(NH<sub>2</sub> + H)/Si(100)-(2×1) (one pair per dimer, all NH<sub>2</sub> on one side of the row), surface N atom (bonded to 3 H and Si; donating an H bond to Cl, donating an H bond to N; level with the adsorbate-free surface's top heavy atom) beside reacted HCl (split into Cl (with no bond to the surface) and H (on N)), coverage = 0.85/nm2 | PBEsol ΔSCF on r2SCAN+rVV10 geometries (remark: other products may be lower) | N 1s core-level binding energy (CLBE, from the surface's pre-adsorption vacuum level, aligned to one measured peak) 404.64 eV
gallium zinc oxide (amorphous, 1 Ga per 1 Zn), O atom (bonded to 2 Ga and 1 Zn; 3.22 Å from the defect) at interstitial H (charge +1; as a hydroxyl; nearest metals Zn at 2.3 Å, Zn at 2.4 Å, Zn at 2.5 Å, Zn at 2.8 Å and Zn at 3.2 Å) | LAK on r2SCAN geometries (remark: such values missed their lab check; a learned potential made the glass) | oxygen-17 quadrupolar coupling C_Q 4.24 MHz
second intermediate in the aqueous cleavage of the Si-N bond of Si(NH2)3-NHSiH3 (a cluster model of silicon nitride) by water (helped by F⁻), 3 further explicit waters, etchant at 1 mol/L, associative path; at this point: adduct | ωB97M-V/SMD//B3LYP-D4 | WBI(Si–N_leaving) 0.45 | IAO-derived charge of the silicon center 1.72 e | IAO charge q(N) of the leaving atom -0.97 e | WBI of the newly formed Si–O bond 0.71
clean (110) facet of Mo, reaction SiH2(NEt2)2 → SiH(NEt2)2* + H* (SiH2(NEt2)2 = bis(diethylamino)silane) at a full inhibitor layer of butanethiol (bound by BuSH → C4H9S* + ½ H2; 5.9 per nm²), less one molecule per cell,, surface cell area 1.54 nm², p = 10 Pa | transition-state theory on optB88-vdW//r2SCAN+rVV10 (remark: not checked against measurements; from a constrained structure, not a true saddle; with estimated vibrations) | log10 of the rate constant from the adsorbed state in s⁻¹ at 250 °C -37.0
short-circuited CoSi<sub>2</sub>/o-Hf<sub>0.5</sub>Zr<sub>0.5</sub>O<sub>2</sub>/CoSi<sub>2</sub> heterostructure (polar Pca2_1 phase, Co-terminated electrodes, all layers (001)-oriented), 8 cation planes thick, ordered alloy, fluorite-type CoSi2 strained to fit the film, abrupt single-domain model, polarization counted from cubic fluorite, at the interface that the polarization points toward | r2SCAN+rVV10 (remark: not checked against measurements; the electrode is strained by up to 5.1%; the film reconstructed here) | density of atomic contacts across the interface between film-side O and electrode-side Co 7.6 per nm² | closest O(film)···Co(electrode) contact 1.90 angstrom | average O–Co contact length (O in the film, Co in the electrode) 1.90 angstrom | density of atomic contacts across the interface between film-side Hf and electrode-side Co 15.1 per nm² | closest Hf(film)···Co(electrode) contact 2.90 angstrom | average Hf–Co contact length (Hf in the film, Co in the electrode) 3.14 angstrom
gas-phase dissociative electron attachment e⁻ + Bi(vinyl)2 → Bi(vinyl)⁻ + C2H3 | PBE0-D3(BJ)//ωB97X-D3(BJ) (remark: not checked against measurements) | thermochemical threshold at 0 K 1.02 eV
low-density amorphous SiO<sub>2</sub>, one H2O molecule | transition-state theory on rev-vdW-DF2 on r2SCAN+rVV10 geometries (remark: not checked against measurements; the glass is a bond-switching model; may hold only below about 10^5 Pa; uncertain by an order of magnitude or more; a real film may be far more permeable; in some cells what the saddle joins is unconfirmed, or a lower path may be missing, or the top is approximate, as no saddle converged, or one of the path's saddles is unconfirmed, so the barrier may be too low) | log10 permeability in mol/(m s Pa) at 25 °C (dilute-gas limit, median of 5 cells) -11.6
monoclinic IGZO (P2/m), defect pair of Li replacing Zn and Si replacing Ga, row-ordered Ga/Zn, charge state 0 | r²SCAN (remark: such values missed their lab check) | initial-state O 1s core-level binding energy shift relative to the pristine crystal for an atom 3.1 Å from the defect center -0.45 eV | initial-state O 1s core-level binding energy shift relative to the pristine crystal for an atom 3.2 Å from the defect center 0.17 eV | initial-state O 1s core-level binding energy shift relative to the pristine crystal for an atom 3.5 Å from the defect center -0.60 eV
the reaction Ta(HI)NI2* → TaNI2* + HI* on N-terminated ε-TaN(10-11) | r2SCAN+rVV10//rev-vdW-DF2 (remark: the same calculation in rev-vdW-DF2 missed its lab check; the saddle is mainly another motion than the bond's breaking; further bonds break past the saddle) | activation barrier relative to the adsorbed reactant 0.35 eV
CaCo2Si2 (I4/mmm) | GGA-PBEsol (remark: not checked against measurements) | ρ₀λ product along a (constant mean free path approximation) 17.1 ×10⁻¹⁶ Ω m² | c-axis ρ₀λ figure of merit in the constant-mean-free-path approximation 11.8 ×10⁻¹⁶ Ω m² | (ρ₀λ)_avg, average over transport directions, constant mean free path 14.9 ×10⁻¹⁶ Ω m²
Rh(acac)(cod) adsorbed on Rh(111) precovered with 10.2 H per nm², 1.57 nm² cell, acac: acetylacetonate, cod: 1,5-cyclooctadiene | r2SCAN+rVV10//rev-vdW-DF2 (remark: the same calculation in rev-vdW-DF2 missed its lab check on clean surfaces; the slab's lower magnetic state isn't used) | adsorption energy (negative values indicate binding) -3.02 eV | coverage-induced change in adsorption energy from the clean surface (positive if weaker) 0.36 eV
reaction 1/3 Ru3(CO)12(g) + 2 O2(g) → Ru(s) + 4 CO2(g) | rev-vdW-DF2 (remark: this method missed its lab check, putting depositions too far uphill) | electronic energy change of the reaction, ΔE -9.58 eV | Gibbs free energy of reaction at 200 °C and 1 bar partial pressure of each gas -10.32 eV | Gibbs free energy of reaction at 300 °C and 1 bar partial pressure of each gas -10.49 eV | Gibbs free energy of reaction at 400 °C and 1 bar partial pressure of each gas -10.65 eV